First-principles data

formula; theory; remark; energy barrier for the surface reaction from the adsorbed initial state [eV]; apparent activation barrier, referenced to the gas-phase reactant [eV]
dissociation of adsorbed AlF3 into AlF2* and F* on Al-terminated Al3Ti(110); optB88-vdW//rev-vdW-DF2; the same calculation in rev-vdW-DF2 missed its lab check; 0.69; -1.48